Calculated properties

saddle-point configuration for an inward C hop at the Si-terminated ZrSi₂(021) surface, axes c < a < b, 1.6 C atoms/nm², between its most stable site on the surface and that up to 2.58 Å deep; rev-vdW-DF2; height h of C above the top atoms of the bare surface -0.02 Å; C–Si NN distance 1.82 Å; C–Zr NN distance 2.14 Å; partial charge on C from Bader analysis -1.66 e
subsurface C interstitial in Al-terminated γ-TiAl(110), indices of the four-atom cell, 1.5 C atoms/nm², most stable site up to 2.15 Å deep; rev-vdW-DF2; height h of C above the top atoms of the bare surface -2.66 Å; C–Al NN distance 2.05 Å; C–Ti NN distance 2.07 Å; partial charge on C from Bader analysis -2.46 e
C in place of one Ti atom 0.8 Å below the Si/Ti-terminated TiSi(210) surface, axes b < c < a, C relaxes off the site; rev-vdW-DF2 (remark: run without spin, though it may be magnetic; metastable, as the impurity lies lower away from the site); height h of C above the top atoms of the bare surface -1.73 Å; C off-centering distance 1.63 Å; C–Si NN distance 1.92 Å; C–Ti NN distance 2.06 Å; partial charge on C from Bader analysis -1.98 e; maximum atomic displacement d_max in the host 0.22 Å